{"formula": "Bi2TeO6", "sg": "Cmce, orthorhombic", "case": "(130) facet", "xc": "r2SCAN meta-GGA", "surface energy γ [J/m^2]": 1.01}
{"formula": "InGeTe3", "sg": "P-31m, trigonal", "case": "(10-12) facet", "xc": "r2SCAN+rVV10", "surface energy γ [J/m^2]": 0.28}
{"formula": "Sr2AgCdSnBi", "sg": "P3m1", "case": "(0001) surface", "xc": "r2SCAN meta-GGA", "surface energy γ [J/m^2]": 0.58}
{"formula": "LaLi3As2", "sg": "P-3m1, trigonal", "case": "(01-11) facet", "xc": "r2SCAN meta-GGA", "surface energy γ [J/m^2]": 0.63}
{"formula": "Cd4Hg3Te6I2", "sg": "Cm, monoclinic", "case": "(110) facet", "xc": "r2SCAN+rVV10", "remark": "may be polar", "surface energy γ [J/m^2]": 0.30}
{"formula": "MnMo2B2", "sg": "P4/mbm, tetragonal", "case": "(201) facet", "xc": "r2SCAN+rVV10", "surface energy γ [J/m^2]": 3.36}
{"formula": "LiSbF6", "sg": "R-3", "case": "(01-12) surface", "xc": "r2SCAN meta-GGA", "surface energy γ [J/m^2]": 0.16}
{"formula": "Fe3Ge", "sg": "Pm-3m, cubic", "case": "(221) facet", "xc": "r2SCAN meta-GGA", "surface energy γ [J/m^2]": 1.97}
{"formula": "CuPd2Ni2", "sg": "I4/mmm, tetragonal", "case": "(105) facet", "xc": "r2SCAN meta-GGA", "surface energy γ [J/m^2]": 1.65}
{"formula": "MgBe4CN2", "sg": "R-3m", "case": "(10-14) surface", "xc": "r2SCAN meta-GGA", "surface energy γ [J/m^2]": 1.30}
{"formula": "GaSbPo2", "sg": "R-3m, rhombohedral", "case": "(11-23) facet", "xc": "r2SCAN+D4", "surface energy γ [J/m^2]": 0.39}
{"formula": "CsRb2TlAt4", "sg": "R-3m", "case": "(11-26) surface", "xc": "r2SCAN+rVV10", "surface energy γ [J/m^2]": 0.25}